Simulation summary

At the HSE06 hybrid DFT level, TbMn2B2 (I4/mmm) (remark: not the ground state) shows a calculated band gap of 0.00 eV. According to MACE-MPA-0 (machine-learned potential), Au3ZnGa2 (P4/mmm) has a formation energy of -0.12 eV/atom. At the WC level, Al3PAsSb (P3m1) ((11-20) plane strained biaxially by +2.4%, remaining dimensions unchanged) shows a calculated band gap of 0.30 eV. At the DFT (PBEsol) level, YbCo2 (I4_1/amd) shows a density of 11.24 g/cm³. According to DFT (PBEsol), Ti3Ta2NbMn3Ru3 (Cmm2) has a density of states within about 0.4 eV of the Fermi level of 0.349 states/eV per atom, a shear modulus (Hill average) of 107.0 GPa, a Young's modulus (Hill average) of 279.4 GPa, a highest zone-centre vibration of the computed cell of 337.9 cm⁻¹, an energy of mixing from TiNbMnRu and TiTaMnRu in the P4mm structure of 0.217 meV/atom and a Poisson's ratio (Hill average) of 0.305. According to HSE06 hybrid DFT, 1T-SiTe2 (remark: doubtful) has a density of states within about 0.2 eV of the Fermi level of 0.304 states/eV per atom and a mean Fermi velocity of 6.148 10⁵ m/s. According to BEEF-vdW, wurtzite GaN (P63mc) (+2% biaxial strain in the (11-20) plane) has an energy relative to the unstrained cell of 10.14 meV/atom and a mean in-plane stress, positive in tension of 6.874 GPa. At the DFT (PBEsol) level, MgCN2 (Pnma) (at 3 GPa) shows a lowest optical phonon at the zone centre (negative if imaginary) of 110.1 cm⁻¹, a mean lattice thermal conductivity at 300 K of 16.73 W/(m K) and a mean lattice thermal conductivity at 300 K with a single isotope of each element of 17.26 W/(m K).